crystal  symmetry  case  theory  remark  result
amorphous oxide with a metal composition of In:Ga:Zn = 2:1:2  -  In atom (bonded to 5 O; 3.30 Å from the defect) at an O vacancy (charge 0; the missing O was bonded to 1 In, 1 Ga and 1 Zn; nearest metals Ga at 1.6 Å, In at 1.6 Å, Zn at 2.0 Å, In at 3.3 Å and Zn at 3.4 Å)  r2SCAN  such values missed their lab check, which had only other elements; a learned potential made the glass  quadrupole coupling C_Q of ¹¹⁵In -208 MHz; field-gradient asymmetry η 0.54
the reaction AlI3* → AlI2* + I* on Al/Sc-terminated Al3Sc(111) precovered with 7.7 Br per nm²  -  1.16 nm² cell  optB88-vdW//rev-vdW-DF2  the same calculation in rev-vdW-DF2 missed its lab check on clean surfaces' barriers; it binds differently on the clean surface  energy of the transition state less that on the clean surface, both relative to the gas 3.02 eV
Ta  Im-3m, no. 229  Hf diffusion via vacancies, substitutional on the Ta site, paired with V_Ta  RPBE on r²SCAN geometries  the same calculation in r2SCAN missed its lab check on differences between solutes  activation energy of diffusion with equilibrium vacancies 3.27 eV; activation energy of diffusion at a fixed vacancy concentration 0.32 eV
isolated Zn adatom on clean wurtzite ZnO(10-10)  -  -  transition-state theory on r²SCAN+rVV10  this method missed its lab check on barriers  rate per path of hopping in the easiest direction (25 °C) 3.6e+06 s⁻¹; rate per path of hopping in the easiest direction (100 °C) 5.6e+07 s⁻¹; rate per path of hopping in the easiest direction (250 °C) 1.3e+09 s⁻¹; rate per path of hopping in the easiest direction (400 °C) 7.3e+09 s⁻¹
fluorine-on-oxygen substitutional defect in Ga2O3 (amorphous)  -  site: O, original bonds: O–Ga 1.82 Å, O–Ga 1.87 Å, O–Ga 2.16 Å  r2SCAN  a learned potential made the glass; not checked against measurements; one site in one model  Fermi level, counted upwards from the conduction band minimum, at which the ion takes two electrons and parts into a neutral O vacancy and a distant ion (charge +1) 0.10 eV
a single Sb adatom on Cu(110)  -  -  transition-state theory on r²SCAN+rVV10  this method missed its lab check on barriers; the prefactor is assumed, and may be tenfold off  rate per path of exchange with a surface atom (25 °C) 950 s⁻¹; rate per path of exchange with a surface atom (100 °C) 69000 s⁻¹; rate per path of exchange with a surface atom (250 °C) 9.3e+06 s⁻¹; rate per path of exchange with a surface atom (400 °C) 1.4e+08 s⁻¹
CHOH on acac-precovered Mo(110) (2.3 acac/nm²)  -  1.75 nm² cell, acac: acetylacetonate  RPBE//rev-vdW-DF2  the same calculation in rev-vdW-DF2 missed its lab check on clean surfaces; the layer has a lower arrangement that the search missed  formation energy (against CH4(g), H2O(g) and H2(g)) 2.03 eV
rearranged form of bare monoclinic ZrO2(001)  -  recoil ejection of O from the surface, kick along the outward normal to the O atom, which has 3 O-Zr bonds to the surface and lies 1.62 Å below the highest atom, 1.07 nm² cell at 0 K, one trajectory after a recoil of 12.44 eV  r²SCAN molecular dynamics  -  greatest force pulling the O back 5.22 eV/Å; rise of the O at the greatest force 1.96 Å; angle of its flight from the normal (as the O comes clear) 41 degrees; kinetic energy of its lateral motion (as the O comes clear) 0.40 eV; kinetic energy of the slab (as the O comes clear) 0.97 eV; largest displacement in the slab (as the O comes clear) 0.57 Å